When an interstitial Pt atom in GaInZnO4 [R3m] is calculated with HSE06 hybrid DFT (remark: this charge state isn't settled), the distance from the Pt atom to its nearest neighbour, O (charge +4) is 2.00 Å and the distance from the Pt atom to its nearest neighbour, O (charge +2) is 2.00 Å. When the gas-phase reaction Sn(tBu)(NMe2)3 + HF → SnF(NMe2)3 + isobutane is calculated with CCSD(T)//PBE0-D3(BJ) (remark: not checked against measurements; the barrier from the reactants' complex may be much higher), the activation enthalpy at 298 K (one step, from separated reactants) is 111.5 kJ/mol. We ran r²SCAN+rVV10 on wurtzite AlN co-doped with B (12.5% of cation sites) and Y (12.5% of cation sites) (stress-free, one quasi-random Al36B6Y6N48 cell) (remark: not checked against measurements) and found that its lattice constant a is 3.163 Å and its lattice constant c is 4.990 Å. When a N atom occupying a C lattice site adjacent to an interstitial F atom in 4H-SiC (4H polytype, charge +1, spin 1/2, on the quasi-cubic site of C, about Cs symmetry, nucleus: C with 4 Si at 1.87 to 1.91 Å, 2.55 Å from the atom with the most spin, mean of 2 alike) is calculated with HSE06 hybrid DFT (remark: this charge is never the stable one), the isotropic ¹³C hyperfine coupling a is 25.1 MHz, the axial ¹³C hyperfine coupling b (A∥ = a + 2b) is 8.16 MHz, the net spin on the atom (in its Voronoi cell) is 0.072 electrons, the net s spin on the atom (in its PAW sphere) is 0.005 electrons and the net p spin on the atom (in its PAW sphere) is 0.043 electrons. We ran RPBE + dilute-defect thermodynamics on Mo3Al8 [C2/m] (0.2 at.% excess Al, cell with β = 101°) (remark: the same calculation in r2SCAN missed its lab check on diffusion in compounds; a lower path may exist) and found that its effective activation energy at 300 °C of diffusion by the Mo vacancy, formation plus migration (along b) is 3.72 eV, its effective activation energy at 300 °C of diffusion by the Al antisite-vacancy pair, formation plus migration (along b) is 3.68 eV, its effective activation energy at 300 °C of diffusion by the Mo antisite-vacancy pair, formation plus migration (along b) is 6.44 eV, its effective activation energy at 300 °C of diffusion by the divacancy, formation plus migration (along b) is 4.89 eV and its effective activation energy at 300 °C of diffusion by the Mo interstitial, formation plus migration (along b) is 7.11 eV. When a free-standing (101) film of 6 cation layers cut from rutile (P42/mnm) TiO2 (2×1 cell, with 2 × (O replaced by NH) on each face per 50 Å² cell) is calculated with one-shot HSE06 on r²SCAN+rVV10 orbitals and geometries (remark: not checked against measurements), the surface energy (mean of both faces, relative to the crystal and free NH3 and H2O at 0 K) is 1.3 J/m2 and the energy change from the bare film (per O replaced by NH, taking up NH3 and giving off H2O, negative if favorable) is 0.366 eV. We ran HSE06 hybrid DFT on an Al atom occupying a Hf lattice site adjacent to an O vacancy in baddeleyite-type HfO2 (charge +2, spin 1/2, on the O site with 3 Hf at a mean 2.08 Å, about C1 symmetry, nucleus: Al with 5 O at 1.85 to 1.91 Å, part of the defect, 1.86 Å from the atom with the most spin) (remark: the isotropic part lacks core polarization) and found that its isotropic ²⁷Al hyperfine coupling a is -28.7 MHz and its axial ²⁷Al hyperfine coupling b (A∥ = a + 2b) is 1.24 MHz. When wurtzite AlN alloyed with Sc at 8.33% of the cation sites ((0001) film at +3% biaxial strain, one quasi-random Al44Sc4N48 cell) is calculated with r²SCAN+rVV10 (remark: not checked against measurements), the longitudinal sound speed along c at open circuit is 9.83 km/s. We ran ωB97M-V//r²SCAN+rVV10 on a full inhibitor layer of butylphosphonic acid (bound by BuPO3H2 + OH* → PC4H10O3* + H2O) on amorphous Al2O3 surface with an OH density of 7.2 nm⁻² (1.11 nm² cell, 5.4 molecules per nm²) (remark: r2SCAN+rVV10 missed its lab check on layers' densities and losses; one patch of a glass that a learned potential made; the slab has a lower form) and found that its mean reaction energy per molecule is -1.32 eV and its reaction energy of putting back the most weakly held molecule is -1.50 eV. When the reaction Si-C + H2O → Si-OH + H-C of one molecule with one Si-C bond in Si46N32C26H28 model of a-SiCN:H at 21 at% H (at one 1.92 Å bond picked for a low transition state, with the attacked Si bonded to 1 H, 1 N and 2 C, and the leaving C to 1 H and 3 Si at angles of 97°, 112° and 133° to the bond) is calculated with r²SCAN+rVV10 (remark: the glass is a bond-switching model; this glass's gap and easiest reactions may be those of defects), the zero-point correction to the energy of the molecule beside the bond before it reacts (relative to the free gas and the empty glass) is 0.09 eV and the zero-point correction to the reaction energy (from the free gas and the empty glass) is 0.14 eV. When the reaction La-O + H2O → La-OH + H-O of one molecule with one La-O bond in amorphous LaAlO3 (at one 2.48 Å bond picked as typical, with the attacked La bonded to 8 O, and the leaving O to 4 La at angles of 94°, 98° and 147° to the bond) is calculated with PBE0-D3(BJ) on r²SCAN+rVV10 geometries (remark: the same calculation in r2SCAN+rVV10 missed its lab check on reaction energies; a learned potential made the glass; other bonds change too; the search is unsure in glasses with a metal; the attacked bond doesn't fully break), the reaction energy (from the free gas and the empty glass, negative if favourable) is -0.43 eV. We ran transition-state theory on ωB97M(2)//PBE0-D3(BJ) on the gas-phase reaction SiH3(NMe2) + NH3 → SiH2(NH2)(NMe2) + H2 (remark: not checked against measurements; the barrier from the reactants' complex may be much higher) and found that its log10 of the rate per molecule in s⁻¹ under 100 Pa of the co-reactant (200 °C) is -15.0, its log10 of the rate per molecule in s⁻¹ under 100 Pa of the co-reactant (300 °C) is -12.0 and its log10 of the rate per molecule in s⁻¹ under 100 Pa of the co-reactant (400 °C) is -9.9. When the reaction O-SiMe2(NMe2)* + O3 → O-SiMe(NMe2)(CH2-OOOH)* (oxidant's insertion; following O-H* + SiMe2(NMe2)2 → O-SiMe2(NMe2)* + HNMe2; the grafted Si is bonded to one O of the surface) on hydroxylated α-cristobalite SiO2(101) with 4.9 single silanols per nm² (1.63 nm² cell) is calculated with r²SCAN+rVV10 (remark: not checked against measurements; an electron probably moves on adsorption; one determinant describes ozone poorly; the surface has already gained unpaired spins), the activation barrier (from the adsorbed state) is 0.97 eV. When the reaction Ge-O + H2O → Ge-OH + H-O of one molecule with one Ge-O bond in amorphous GeO2 (at one 1.75 Å bond picked as typical, with the attacked Ge bonded to 4 O, and the leaving O to 2 Ge at an angle of 132° to the bond) is calculated with PBE0-D3(BJ) on r²SCAN+rVV10 geometries (remark: barely checked against measurements; a learned potential made the glass; probably about 0.2 eV too low, to judge by coupled cluster on molecules; the attacked bond doesn't fully break), the transition-state energy (relative to the free gas and the empty glass) is 0.91 eV. We ran PBE0-D3(BJ) on the gas-phase reaction InCp + NH3 → In(NH2) + CpH (remark: not checked against measurements) and found that its reaction enthalpy at 298 K is 119.3 kJ/mol and its reaction entropy at 298 K and 1 bar is 30 J/(mol K). We ran rev-vdW-DF2 on NO_ads → N_ads + O_ads on the (110) surface of molybdenum (remark: not checked against measurements) and found that its reaction energy (each species adsorbed separately) is -3.16 eV. When the reaction SiH2Cl2(g) → SiHCl2* + H* (dissociative adsorption) at the two atoms of one dimer (bare Si and bare Si) on clean silicon (001) 2×1 surface with one phosphorus atom in the nearest like top-layer site not bonded to the site (2.36 nm² cell) is calculated with transition-state theory on r²SCAN+rVV10 (remark: this method missed its lab check on barriers), the log10 of the rate of crossing the barrier in s⁻¹ (from the gas at 1 Torr, per free site, 400 °C) is 2.3, the log10 of the rate of crossing the barrier in s⁻¹ (from the gas at 1 Torr, per free site, 600 °C) is 2.2, the log10 of the rate of crossing the barrier in s⁻¹ (from the gas at 1 Torr, per free site, 800 °C) is 2.1, the log10 of the rate of crossing the barrier in s⁻¹ (from the gas at 1 Torr, per free site, 1000 °C) is 2.0, the log10 of the rate constant of crossing the barrier in s⁻¹ (from the adsorbed state, 400 °C) is 9.8 and the log10 of the rate constant of crossing the barrier in s⁻¹ (from the adsorbed state, 600 °C) is 10.1. We ran PBE0-D3(BJ)//ωB97X-D3(BJ) on the gas-phase dissociative ionization e⁻ + TeO2 → TeO⁺ + O + 2 e⁻ (remark: not checked against measurements) and found that its thermochemical threshold energy at 0 K is 12.95 eV. We ran r²SCAN+rVV10 on Hf(NMe2)4 adsorbed on bare monoclinic ZrO2(-111) (coverage 0.75 per nm², intact) and found that its shortest bond from adsorbate N to surface Zr is 2.31 Å, its shortest bond from adsorbate Hf to surface O is 2.17 Å, its largest change in Hf-N bond length on adsorption is 0.247 Å, its largest change in C-N bond length on adsorption is 0.025 Å and its largest change in C-H bond length on adsorption is 0.013 Å. When the aqueous cleavage of the Si-O bond of Si(CH=CH2)(OH)2-OSiH3 (a cluster model of a low-k film or a silane's monolayer) by H3PO4 (3 further explicit waters, etchant at 1 mol/L, a second alternative to the lowest path found, associative path) is calculated with ωB97M-V/C-PCM//B3LYP-D4 (remark: this method missed its lab check), the Gibbs energy barrier at 25 °C (largest rise from the reactants or any minimum reached first) is 98.0 kJ/mol. When TaN [P-6m2] is calculated with PBEsol on rescaled r²SCAN geometries (remark: not checked against measurements), the bulk ballistic conductance per area at 300 K (along [1-100]) is 0.0464 ×10¹⁵ S/m². When the V + Mn system (two neutral atoms in free space) (lowest electronic state found, head-on collision, by centre-of-mass energy) is calculated with scalar-relativistic PBE0 (remark: not checked against measurements), the distance of closest approach (at 1 eV) is 1.511 Å, the distance of closest approach (at 3 eV) is 1.389 Å, the distance of closest approach (at 10 eV) is 1.234 Å, the distance of closest approach (at 30 eV) is 1.074 Å, the distance of closest approach (at 100 eV) is 0.870 Å and the distance of closest approach (at 300 eV) is 0.686 Å. We ran r2SCAN meta-GGA on a Zn atom occupying an Al lattice site in Al5Y3O12 garnet (on the 24d site with 4 O neighbours at a mean 1.77 Å) and found that its unpaired electrons (charge +2) is 1, its unpaired electrons (charge 0) is 1 and its unpaired electrons (charge -1) is 0.0. When the reaction MoCl5 → MoCl4* + Cl* at a full inhibitor layer of pyridine (bound by pyridine → pyridine*; 2.5 per nm²), less one molecule per cell, on clean ruthenium (0001) surface (1.57 nm² cell) is calculated with rev-vdW-DF2//r²SCAN+rVV10 (remark: not checked against measurements), the transition-state energy (relative to the separated reactants) is -5.11 eV, the activation barrier (from the adsorbed state) is 0.11 eV, the shift of the transition-state energy by the inhibitor (inhibited less uninhibited surface, each at its best site) is -0.03 eV and the reaction energy (from the separated reactants to the adsorbed products) is -5.51 eV. When the dissociation of adsorbed SiI3N(C(CH3)(NCH(CH3)2))(CH(CH3)2) into adsorbed iPr-amd and adsorbed SiI3 on Ni/Si-terminated NiSi(111) (iPr-amd: N,N'-diisopropylacetamidinate) is calculated with RPBE//rev-vdW-DF2 (remark: a lower, chelated state may have been missed; only an estimate, as no saddle converged; the reactant is unbound in this method, so this means little), the activation barrier from the adsorbed reactant is 0.49 eV. We ran HSE06 hybrid DFT on an N dangling bond (backed by three Ga) near the interface of Al2O3 on Al0.25Ga0.75N(0001) (1.0 Å into the Al0.25Ga0.75N from interface 2, the N face, (000-1), of Al0.25Ga0.75N against Al2O3, total charge +1, reaction: among the atoms of N-H + H on an anion, a step that breaks N-H and O-H and forms N-H and O-H) (remark: one path at one site in one model; a more direct path may be much lower; a higher saddle may be missing; more than one step, with one saddle converged; not checked against measurements) and found that its energy of the transition state relative to the neutral dangling bond alone, H2 in the gas and a hole at the valence edge of Al0.25Ga0.75N is -1.94 eV. We ran HSE06 hybrid DFT on near-interfacial V_O in an amorphous Al2O3/SiO2 bilayer, both layers amorphous (0.9 Å into the amorphous SiO2 from interface 1, total charge 0, reaction: Si-Si + H2 → Si-H + H-Si) (remark: one path at one site in one model; not checked against measurements) and found that its forward barrier is 2.69 eV, its reverse barrier is 1.83 eV and its reaction energy (final less initial state) is 0.86 eV. We ran HSE06 hybrid DFT on an O interstitial in beta-Ga2O3 [C2/m] (charge +1, spin 1/2, about C1 symmetry, nucleus: Ga with 6 O at 1.90 to 2.03 Å, 2.0 Å from the atom with the most spin) (remark: the isotropic part lacks core polarization) and found that its isotropic ⁶⁹Ga hyperfine coupling a is -20.0 MHz and its axial ⁶⁹Ga hyperfine coupling b (A∥ = a + 2b) is 2.27 MHz. We ran DFT-LDA on perovskite KNbO3 ((001) film at +2% biaxial strain, space group Amm2, pseudocubic axes a ≤ b) (remark: the same calculation in PBEsol on the r2SCAN+rVV10 structure missed its lab check) and found that its optical permittivity along a is 5.21, its optical permittivity along b is 5.21 and its optical permittivity along c is 5.85. When B4 Zn0.67Mg0.33O with 4.17 uncompensated O vacancies per 100 O sites (stress-free, one quasi-random Zn32Mg16O46 cell) is calculated with r²SCAN+rVV10 (remark: not checked against measurements), the static permittivity perpendicular to c (at fixed strain) is 7.82 and the static permittivity along c (at fixed strain) is 8.83. We ran optB88-vdW//rev-vdW-DF2 on the Al5W (10-11) surface [P6322] (outer planes as cut: Al/W/Al/W at depths of 0.0/0.3/0.6/0.9 Å) (remark: not checked against measurements) and found that its work function is 4.5 eV. When a short-circuited Au(111)/wurtzite Al0.67Sc0.33N(0001)/Au(111) capacitor (8 cation planes thick, ordered alloy with zigzag chains of the rarer cation, fcc Au strained to fit the film, abrupt single-domain model, at the interface that the polarization points away from) is calculated with r²SCAN+rVV10 (remark: not checked against measurements; an electrode reconstructed), the distance from the film's outermost cations to the electrode's first plane is 2.74 Å, the buckling of the electrode's first plane is 0.42 Å, the Bader charge of the nearer half of the electrode is 1.01 e/nm², the mean Bader charge of the film's outermost N is -1.90 e and the greatest height of the film's N beyond its outermost cations is 0.56 Å.